Li3FeCo2O6 (C2/m) was studied in PBE+U, where its largest spin moment on one atom equals 4.270 μB.
YNi3Al4O12 (Im-3) was studied in PBE+U, where its formation energy equals -2.55 eV/atom.
SbBNAs (R3m) was studied in LAK (remark: doubtful), where its density of states within about 0.2 eV of the Fermi level equals 0.208 states/eV per atom and its mean Fermi velocity equals 11.79 10⁵ m/s.
Within PET-OMat-S (machine-learned potential), ScB4P5 (R3m) is found to have a lowest optical phonon at the zone centre (negative if imaginary) of -72.36 cm⁻¹.
zinc-blende ZrC (F-43m) was studied in PBEsol, where its density equals 5.341 g/cm³, its mean distance to the nearest neighbour equals 2.184 Å, its lattice constant a equals 5.045 Å and its mean distance from the Zr site to its 4 nearest neighbours equals 2.184 Å. In experiments on ZrC (Fm-3m), the density is 6.7 g/cm³ (ceramic, bulk density).
Within PBE, FeSbO4 (F222) (+2.4% biaxial strain in the (100) plane) is found to have a largest spin moment on one atom of 3.618 μB, an energy relative to the unstrained cell of 12.83 meV/atom and a mean in-plane stress, positive in tension of 6.370 GPa.
Sn2Ge7Si3 (P3m1) was studied in r2SCAN+rVV10 (remark: doubtful: it includes the strain energy of another functional's geometry), where its formation energy equals 0.10 eV/atom.
CrCdSTe (P3m1) (uniaxially strained by +1% along [1-100]) was studied in PBE, where its net magnetic moment equals 0.87 μB/atom.